Task: estimate the AM05 result for FeBiTe (space group P2₁/c) (remark: doubtful: it includes the strain energy of another functional's geometry).
Answer: E_f -0.07 eV atom⁻¹

Task: estimate the r2SCAN result for Ge₃TeSSe₄ (space group P3m1) (remark: doubtful: it includes the strain energy of another functional's geometry).
Answer: E_f -0.10 eV atom⁻¹

Q: What does PET-MAD-S 1.6 (machine-learned potential) give for PbCdS₂ (space group P4/mmm)?
A: The E_f is -0.65 eV atom⁻¹.

Q: What does AM05 give for ordered GeS₀.₅Se₀.₅ (space group P4/mmm)?
A: The E_f is -0.18 eV atom⁻¹.

Q: What does LDA give for In2TeS4 (space group C2/m)?
A: The E_f is -0.43 eV atom⁻¹.

Task: estimate the PBEsol result for Zn₄PbTe₅ (space group R3̄m).
Answer: E_f -0.19 eV atom⁻¹

Q: What does MACE-MPA-0 (machine-learned potential) give for MnAlSi (space group Pnma)?
A: The E_f is -0.35 eV atom⁻¹.

Task: estimate the PET-MAD-S 1.6 (machine-learned potential) result for Au₃Ag₄Cu₂Bi₃ (space group P3m1).
Answer: E_f 0.25 eV atom⁻¹